MgO, oxygen divacancy (V_O–V_O), charge +1, spin 1/2, about D2h symmetry, nucleus: Mg with 5 O at 2.05 to 2.10 Å, 3.09 Å from the atom with the most spin, mean of 4 alike by PBEsol on HSE06 geometries -> e²qQ/h for ²⁵Mg 4.40 MHz, spin density integrated over the atom's Voronoi cell 0.070 electrons
alpha-quartz SiO₂ in P3₂21, no. 154, boron-magnesium pair (B_Si–Mg_Si), charge -2, spin 1/2, about C1 symmetry, nucleus: Mg with 4 O at 1.87 to 2.00 Å, part of the defect, 2.0 Å from the atom with the most spin by hybrid DFT (HSE06) -> e²qQ/h for ²⁵Mg 9.84 MHz, EFG asymmetry parameter η 0.40, spin density integrated over the atom's Voronoi cell -0.001 electrons, s-orbital spin population in the atom's PAW sphere -0.001 electrons, p-orbital spin population in the atom's PAW sphere -0.001 electrons